Simulation summary

BrGaO4Sb2 [P4/mmm] was studied in DFT (LDA), where its mean atomic volume equals 14 Å³/atom. intermetallic ZnAl3 [C2/m] was studied in BEEF-vdW, where its N(E) within ~0.2 eV of E_F equals 0.368 states/eV per atom and its Fermi-surface average of v_F equals 12.30 10⁵ m/s. Within DFT (r2SCAN), Cd2Hg2Mg2S5Te [C2] (-1.5% uniaxial strain along [010]) (remark: without LO-TO splitting) is found to have a highest-frequency Γ mode without LO–TO splitting of 337 cm^-1. Within DFT-PBEsol, intermetallic CaIn2GaAl [I-4m2] is found to have a mean atomic volume of 24 Å³/atom.